Computed values

[HSE06+D3(BJ)//r²SCAN+rVV10] cluster of 4 Mo atoms on a MoS2 monolayer, unreacted with the surface (remark: the same calculation in r2SCAN+rVV10 missed its lab check; rests on an intact structure that is metastable against reacting with the surface; the flat form isn't level): energy of the heaped or upright form less the flat-lying form = -0.16 eV
[PBE0-D3(BJ)/SMD//B3LYP-D4 with 12 explicit outer waters] aqueous complexation reaction [TiO(OH)4]²⁻ + C6H8O7 = [Ti(C6H5O7)(OH)3]²⁻ + 2 H2O, ligand, in any protonation state: citrate (remark: not checked against measurements, and ωB97M-V/SMD's mean absolute error on binding constants is 1.8 log units): log10 equilibrium constant (25 °C) = 19.8
[HSE06] diamond cubic silicon, Ru interstitial (Ru_i), charge +1, spin 1/2, about D2d symmetry, nucleus: Si with 4 Si at 2.35 to 2.37 Å, 4.51 Å from the atom with the most spin, mean of 8 alike (remark: the isotropic part lacks core polarization): ²⁹Si a_iso = -4.66 MHz, axial component b of the ²⁹Si hyperfine tensor (A∥ = a + 2b) = -0.31 MHz
[PBE0-D3(BJ)/SMD//B3LYP-D4 with 12 explicit outer waters] [Ag(NH3)(H2O)]⁺(aq) = [Ag(NH3)(OH)](aq) + H⁺(aq) (remark: the same calculation in ωB97M-V/SMD missed its lab check; the method's mean absolute error on like measurements is 2.2 log units): acidity constant pK_a at 25 °C = 6.8